- monoclinic Ga₂ZnBaGe (C2): PBEsol density of states within about 0.4 eV of the Fermi energy 0.301 states/eV per atom, relative energy vs. I4̄m2 ordering -9.964 meV atom⁻¹
- tetragonal In₃Rh₂Ru (I4/mmm), 67% unlike-species pairs, I4/mmm ordering: HLE17 (remark: doubtful: the average over energy may be far from the value at the Fermi level itself, and can even change the other way) density of states within about 0.4 eV of the Fermi energy 0.327 states/eV per atom
- hexagonal Bi₂InLa (P6/mmm): BEEF-vdW (remark: doubtful) density of states within about 0.4 eV of the Fermi energy 0.306 states/eV per atom
- Sc6Bi2SbTe3 (C2/m): r2SCAN density of states within about 0.4 eV of the Fermi energy 0.574 states/eV per atom
- tetragonal Cu₄Zr₆TiY (I4mm): HSE06 density of states within about 0.4 eV of the Fermi energy 0.473 states/eV per atom
- Y3Sc2SiTe5 (C2/m), +1.6% biaxial strain in the (010) plane: LDA density of states within about 0.4 eV of the Fermi energy 0.333 states/eV per atom
- rocksalt zirconium(III) nitride: r2SCAN+SOC density of states within about 0.4 eV of the Fermi energy 0.306 states/eV per atom
- trigonal PtSn₂TaS₈ (P3m1): r2SCAN+rVV10 density of states within about 0.4 eV of the Fermi energy 0.170 states/eV per atom
- monoclinic Pt₂S₃Te (C2/m): rMS-RPBEl density of states within about 0.4 eV of the Fermi energy 0.132 states/eV per atom
- Ba2Cu2BiAs (P-6m2): MGGAC density of states within about 0.4 eV of the Fermi energy 0.176 states/eV per atom
- W5Te8 (C2/m): r2SCAN density of states within about 0.4 eV of the Fermi energy 0.520 states/eV per atom
- Zr6AlGa2N3 (C2/m): HSE06 density of states within about 0.4 eV of the Fermi energy 0.306 states/eV per atom